First-principles data

r2SCAN+rVV10 predicts that an unsupported (110) nanosheet comprising 8 cationic layers of orthorhombic Pca21-HfO₂ (c-axis polarization, 1 NH₃ added to each side of the slab, in-plane cell area 36 Å²) (remark: not checked against measurements) has a surface energy (mean of both faces, relative to the crystal and free NH3 at 0 K) of 1.3 J/m2, an energy relative to the bulk monoclinic (P21/c) phase and free NH3 at 0 K of 418.6 meV per cation, an energy of the crystal that it was cut from relative to the bulk monoclinic (P21/c) phase of 44.8 meV per cation and an energy change from the bare film (per NH3 taken up, negative if favorable) of -1.731 eV.
r2SCAN+rVV10 predicts that one Ar atom in phosphosilicate glass with one P to eight Si (modelled as Si32P4O74) (at one cell's lowest site, centred 2.88 Å from the nearest atom of the undisturbed glass, closest contact Ar to O 2.95 Å, at rest) (remark: the glass is a bond-switching model) has a Bader charge of Ar of 0.00 e, a largest displacement of an atom of the glass of 0.15 Å and a strain energy of the glass of 0.04 eV.
r2SCAN+rVV10 predicts that SF₄ adsorbed at the bare (100) facet of TiN (coverage 0.86 per nm², reacted: split into SF (on Ti) and 3 × F (on Ti), 3 S-F bonds opened) has a shortest bond from adsorbate S to surface Ti of 2.46 Å and a shortest bond from adsorbate F to surface Ti of 1.78 Å.
DFT (PBEsol) predicts that Ba-doped polar orthorhombic HfO₂ (Pca2₁) with Ba on 3.12% of cation sites and charge-compensating vacancies on 1.56% of O sites (epitaxial constraint: polar phase (111), biaxial strain 0%, orientation of lowest energy for this phase, 1 SQS, Hf₃₁BaO₆₃) (remark: not checked against measurements) has an energy relative to the polar Pca21 film of 0.0 meV per formula unit.
HSEsol predicts that a Hg atom occupying a Si lattice site (Hg_Si) in α-quartz SiO₂ (lowest formation energy configuration for each q) (remark: not checked against measurements) has a relaxation volume (charge -1, Fermi level at the valence band top) of 23.1 Å³ and a relaxation volume (charge -1, Fermi level at the conduction band bottom) of 6.4 Å³.
transition-state theory on rev-vdW-DF2//r2SCAN+rVV10 gives H2O adsorbed on a full inhibitor layer of bis(dimethylamino)dimethylsilane (bound by SiMe2(NMe2)2 + H* → SiC4H12N* + C2H7N; 1.4 per nm²) on Cu2O(100) with 5.6 bridging OH per nm² (a model of copper's native oxide) (1.43 nm² cell, gas at 10 Pa) (remark: r2SCAN+rVV10 missed its lab check on layers' densities and losses) a log10 of the equilibrium fractional coverage by the intact molecule, ignoring reactions (250 °C) of -7.1.
optB88-vdW on rev-vdW-DF2 geometries predicts that an ordered monolayer of the alkyne C12H5F17 (R-C≡CH → RCC* + ½ H2, R = 1H,1H,2H,2H-perfluorodecyl) on (110) face of bare molybdenum (2.86 molecules/nm², 1 per cell) (remark: not checked against measurements; noisy by about 0.05 eV) has a work function of the uncoated surface of 4.84 eV.
DFT (PBEsol) predicts that P randomly substituted for Ir in Ir [Fm3̄m] (c = 5.8/100 per lattice site) has a density of states at the Fermi level of 0.91 states/(eV atom).
LC-ωPBE-D3(BJ)/SMD//B3LYP-D4 gives the aqueous cleavage of the Si-N bond of Si(OSi(OH)3)(OH)2-NHSiH3 (a cluster model of nitride with silica on it) by HF2⁻ (3 further explicit waters, etchant at 1 mol/L, an alternative to the lowest path found, associative path) (remark: this method missed its lab check; ωB97M-V's Si-N barriers are far below those from measured etch rates) a Gibbs energy barrier at 25 °C (largest rise from the reactants or any minimum reached first) of 48.6 kJ/mol.
ωB97M-V//ωB97X-D3(BJ) predicts that the gas-phase dissociative ionization e⁻ + BHMeCl → BHCl + CH3⁺ + 2 e⁻ (remark: not checked against measurements) has a thermochemical threshold energy at 0 K of 14.32 eV.
RPBE//rev-vdW-DF2 gives the reaction CH3NCH2* → CH3NCH* + H* on Si-terminated Mo3Si(110) an activation barrier from the adsorbed reactant of 0.74 eV and an energy of the transition state relative to the gas-phase reactant of 0.06 eV.
RPBE//r2SCAN+rVV10 gives the reaction H* + H* → H2(g) (recombinative desorption) at neighbouring atoms of two dimers in one row (Si-H and Si-H) on otherwise clean Si(001)-2×1 with one Ga atom at the other end of the first atom's dimer (2.36 nm² slab cell) (remark: r2SCAN+rVV10 missed its lab check on barriers; a bare dimer is flat rather than buckled in some state) an activation barrier of 2.03 eV and a reverse barrier (from the adsorbed products) of 0.10 eV.
ωB97M-V//ωB97X-D3(BJ) gives the gas-phase dissociative ionization e⁻ + Ir(Me-amd)(C2H4)2 → Ir(Me-amd)(C2H4) + C2H4⁺ + 2 e⁻ (Me-amd: N,N'-dimethylacetamidinato) (remark: not checked against measurements) a thermochemical threshold energy at 0 K of 12.28 eV.
ωB97M-V/SMD//B3LYP-D4 with 12 explicit outer waters gives [CrF₄(H₂O)]2- (solvent: water) (square pyramidal, quintet) a total intrinsic atomic orbital charge on the outer waters of -0.55 e.
r2SCAN meta-GGA gives a Zn atom (neighbours O at 1.91, 1.95, 2.03 and 2.05 Å; H at 1.79 Å; nearest metal Ga at 3.05 Å; 1.79 Å from the defect) at interstitial H (charge 0; as H on metal; nearest metals Zn at 1.8 Å, Zn at 2.0 Å, In at 2.3 Å, Ga at 2.7 Å and Ga at 3.1 Å) in a-InGaZnO₄ model prepared by cooling at 270 K/ps (remark: a learned potential made the glass; the isotropic part lacks core polarization; this form is never the stable one in HSE06) an isotropic ⁶⁷Zn hyperfine coupling of -63.8 MHz, a principal ⁶⁷Zn hyperfine value (smallest in size) of -54.3 MHz, a principal ⁶⁷Zn hyperfine value (middle in size) of -57.5 MHz and a principal ⁶⁷Zn hyperfine value (largest in size) of -79.6 MHz.
HSE06 hybrid DFT predicts that an Y atom occupying an Al lattice site (Y_Al) in corundum (Al₂O₃) (charge +1, spin 1/2, about C1 symmetry, nucleus: O with 4 Al at 1.87 to 2.01 Å, 2.49 Å from the atom with the most spin) has an isotropic ¹⁷O hyperfine coupling a of -11.8 MHz, an axial ¹⁷O hyperfine coupling b (A∥ = a + 2b) of -15.5 MHz, a net spin on the atom (in its Voronoi cell) of 0.087 electrons, a net s spin on the atom (in its PAW sphere) of 0.002 electrons and a net p spin on the atom (in its PAW sphere) of 0.078 electrons.
ωB97M-V//ωB97X-D3(BJ) predicts that gaseous SbMe2(iPr) (name: isopropyldimethylantimony) has a Sb 5p share of the orbital emptied by vertical ionization of 57 %, a C 2p share of the orbital emptied by vertical ionization of 19 %, a Sb 5s share of the orbital emptied by vertical ionization of 13 %, a H 1s share of the orbital emptied by vertical ionization of 9 % and a root-mean-square radius of the orbital emptied by vertical ionization of 1.9 Å.
r2SCAN-D4//ωB97X-D3(BJ) gives the gas-phase ion-pair formation e⁻ + SiEtCl → SiEt⁺ + Cl⁻ + e⁻ (remark: not checked against measurements) a thermochemical threshold energy at 0 K of 7.80 eV.
binary-encounter-Bethe (BEB) theory on Hartree-Fock orbitals with an ωB97M-V threshold predicts that gaseous AsH2I (name: iodoarsine) (remark: not checked against measurements) has a total electron-impact ionization cross section at 10 eV of 0.179 Å², a total electron-impact ionization cross section at 12 eV of 1.18 Å², a total electron-impact ionization cross section at 15 eV of 3.05 Å², a total electron-impact ionization cross section at 20 eV of 5.72 Å², a total electron-impact ionization cross section at 30 eV of 8.64 Å² and a total electron-impact ionization cross section at 50 eV of 10.2 Å².
LAK on r2SCAN geometries predicts that an O atom (neighbours Ga at 1.86 Å (which has 3 O), In at 2.21 Å (6 O), In at 2.21 Å (6 O), In at 2.40 Å (6 O); 3.1 Å from the defect) at an O vacancy (charge +1; the missing O was bonded to 1 In and 2 Ga; nearest metals Ga at 1.7 Å, In at 1.9 Å, Ga at 2.5 Å, Ga at 3.3 Å and In at 3.4 Å) in amorphous indium gallium oxide with an atomic In:Ga ratio of 1:1 (remark: not checked against measurements; a learned potential made the glass; this form is never the stable one in HSE06) has an isotropic ¹⁷O hyperfine coupling of -26.8 MHz, a principal ¹⁷O hyperfine value (smallest in size) of -19.5 MHz, a principal ¹⁷O hyperfine value (middle in size) of -19.8 MHz and a principal ¹⁷O hyperfine value (largest in size) of -41.1 MHz.
r2SCAN+rVV10 gives the reaction Si-O + HCl → Si-Cl + H-O of one molecule with one Si-O bond in carbon-doped oxide (SiCOH) with one CH3 for every three Si (amorphous Si₃₀C₁₀O₅₅H₃₀ model) (after reaction at a typical 1.62 Å bond between the Si under attack (4 O neighbors) and the leaving O (2 Si neighbors, bond angle 132°)) (remark: the glass is a bond-switching model) a Bader charge of the attacked Si of 3.20 e, a Bader charge of the leaving O of -1.47 e, a Bader charge of the molecule's Cl of -0.75 e and a Bader charge of the transferred H of 0.66 e.
r2SCAN meta-GGA predicts that C migration by the interstitial mechanism in HfZrO4 [Pc] (an ordered alloy, path: the lowest for long-range travel along one line, charge -2) (remark: a rival form or path lies close; not checked against measurements) has a lowest principal value of the saddle's elastic dipole less the ground state's orientation average (positive if it expands the crystal) of -12.5 eV, a middle principal value of the saddle's elastic dipole less the ground state's orientation average (positive if it expands the crystal) of -5.0 eV and a highest principal value of the saddle's elastic dipole less the ground state's orientation average (positive if it expands the crystal) of 7.1 eV.
B3LYP-D4/C-PCM gives the first transition state in the aqueous cleavage of the Si-F bond of Si(OSiH3)3-F (a cluster model of fluorinated SiO2) by water (3 further explicit waters, in pure water, associative path; at this point: Si-O forms) a Si-F distance (bond to the leaving group) of 1.652 Å, a magnitude of the imaginary frequency of 121 cm-1, a Si-O distance (forming bond) of 2.315 Å and an angle between the forming bond and the bond to the leaving group of 179 degrees.
harmonic transition-state theory on rev-vdW-DF2 predicts that the decomposition of CH₂CH* to CH₂C* and H* on the Sc/Si-terminated (010) surface of ScSi indexed with c < a < b (remark: this method missed its lab check on barriers) has a log10 of the forward rate constant in s⁻¹ (200 °C) of 5.3, a log10 of the forward rate constant in s⁻¹ (300 °C) of 6.6, a log10 of the forward rate constant in s⁻¹ (400 °C) of 7.6 and a log10 of the backward rate constant in s⁻¹ (300 °C, per site at unit coverages) of 6.7.
optB88-vdW//rev-vdW-DF2 gives breakdown of RhCl(PF₃)₂ already adsorbed on rhodium (111) into RhCl(PF₃)* and PF₃* (remark: the same calculation in rev-vdW-DF2 missed its lab check; it probably has a faster way to split) an activation barrier from the adsorbed reactant of 0.13 eV and an energy of the transition state relative to the gas-phase reactant of -3.27 eV.
HSE06 hybrid DFT predicts that interstitial P in zinc-blende GeSi [F-43m] (ordered model, charge +1) (remark: from a small supercell, whose images affect the defect strongly; rough, as an atom is too loosely held to be harmonic) has a stretching force constant between P and Si (the 3 nearest Si) of 4.1 eV/Å² and a stretching force constant between P and Ge (the 3 nearest Ge) of 4.1 eV/Å².
LAK on r2SCAN geometries predicts that a Zn atom (bonded to 3 O and 1 H; to 4 O without the defect; 1.74 Å from the defect) at an O vacancy holding one H (charge -1; as H on metal; the missing O was bonded to 1 Ga and 2 Zn; nearest metals Ga at 1.9 Å, Zn at 2.0 Å, Zn at 2.5 Å, Zn at 3.5 Å and Zn at 3.6 Å) in amorphous In-Ga-Zn oxide (In:Ga:Zn = 1:1:4) (remark: such values missed their lab check; a learned potential made the glass; metals trap two of the electrons, and in HSE06 such forms are almost never as stable as charge +1; includes a lasting rearrangement of the glass) has a quadrupole coupling C_Q of ⁶⁷Zn of 16.2 MHz.
DFT (PBEsol) predicts that Ge on Al's site in Al3Sc [Pm-3m] (remark: not checked against measurements) has a formation energy relative to that of Ge's most stable site (extreme Al-rich limit, where a native defect costs no energy) of 0.00 eV, a formation energy relative to that of Ge's most stable site (extreme Sc-rich limit, where a native defect costs no energy) of 0.00 eV and a formation energy relative to that of Ge's most stable site (chemical potentials midway between their two extremes) of 0.00 eV.
PBE0-D3(BJ)//ωB97X-D3(BJ) gives gaseous MoHCl3 (name: trichlorohydridomolybdenum) (remark: the singlet is spin-contaminated, so the true gap is probably about twice this) an electronic energy of the singlet relative to the triplet of 0.38 eV.
RPBE ΔSCF on r2SCAN+rVV10 geometries gives an O atom (bonded to C, and to Ru of the surface; one of 2 alike) of intact adsorbed CoCp(CO)2 on bare Ru(0001) (coverage 0.99 per nm²) (remark: its lab check passed, but had no case like this; at best metastable, as a reacted form is lower) a core-level O 1s binding energy (from the Fermi level, calibrated to one measured line) of 530.75 eV.
RPBE gives interstitial C in Co [Fm-3m] (ferromagnetic, most stable site, C next to 6 Co, C taken from CH4 with release of H2) (remark: this method missed its lab check on heats of solution) a solution energy (without zero-point energy) of 1.96 eV and a solution energy (with zero-point energy) of 1.43 eV.
ωB97M-V/SMD//B3LYP-D4 predicts that the third intermediate in the aqueous cleavage of the Si-Si bond of SiH2(SiH3)-SiH3 (a cluster model of silicon) by HF2⁻ (3 further explicit waters, etchant at 1 mol/L, associative path; at this point: with the bond broken and a new group on the center) has an intrinsic atomic orbital charge on the central Si of 0.95 e and an intrinsic atomic orbital charge on the leaving Si of -0.27 e.